| compound | space group | system | theory | calculated energy gap [eV] |
|---|---|---|---|---|
| Mn16SnGe | C2/m | - | r²SCAN+rVV10 | 0.00 |
| triclinic C20H20F6O4PS12 | P-1 | at p = 1 GPa | LDA | 0.00 |
| orthorhombic Ag1 Al1 Cd2 S4 | Aem2 | - | r2SCAN | 1.44 |
| orthorhombic Ge1 Ni2 Pd3 Si4 | Amm2 | - | PBEsol | 0.00 |
| monoclinic C3 Cl3 N3 | C2/c | at p = 4 GPa | LDA | 3.14 |
| monoclinic As1 In1 S2 | C2/m | - | HSE06 | 1.66 |
| Sr2CuSb | Fm-3m | on the lattice of Sr2AuSb | HSE06 | 0.49 |
| Zn3Sn2Se5 | I4/mmm | - | r2SCAN | 0.00 |